{"compound": "Rb2CdZnCl6", "space_group": "R-3", "method": "DFT-HSE06", "calculated direct gap Eg^dir [eV]": 3.34, "calculated Eg (with SOC) [eV]": 3.33}
{"compound": "YPt2AlSi", "space_group": "P4/nmm", "method": "DFT-r2SCAN", "optical dielectric constant (real part, 633 nm)": -6.1, "dielectric loss factor ε″ at 633 nm wavelength": 9.6}
{"compound": "monoclinic Na3SbSm2Te6", "space_group": "C2/m", "method": "DFT-HSE06", "remark": "4f levels left out", "calculated direct gap Eg^dir [eV]": 2.35, "calculated Eg (with SOC) [eV]": 2.09, "calculated minimum direct band gap with spin-orbit coupling [eV]": 2.18}
{"compound": "VZn5", "space_group": "Cmmm", "method": "DFT-r2SCAN", "electron occupation of the 3d subshell per vanadium atom": 4.4, "normalized first moment of the occupied V 3d projected density of states about EF [eV]": -1.72, "electron occupation of the 3d subshell per zinc atom": 10, "normalized first moment of the occupied Zn 3d projected density of states about EF [eV]": -7.91}
{"compound": "monoclinic HgLa2O4", "space_group": "C2/m", "method": "r2SCAN with spin–orbit coupling", "electronic band gap at the r2SCAN+SOC level [eV]": 2.81}
{"compound": "orthorhombic HfNb2Sb", "space_group": "Cmcm", "method": "DFT-r2SCAN", "E_f [eV per atom]": -0.34}
{"compound": "tetragonal Au4CaLaZn2", "space_group": "P4/mmm", "method": "DFT-r2SCAN", "CIELAB lightness": 88, "a* value": -2, "b* value": 9, "C* value in CIELAB color space": 9}
{"compound": "C16H12N6O6", "space_group": "P21/c", "method": "r2SCAN+rVV10", "electron occupation of the 2p subshell per nitrogen atom": 3.3, "N 2p-band center vs. VBM (occupied states) [eV]": -4.57}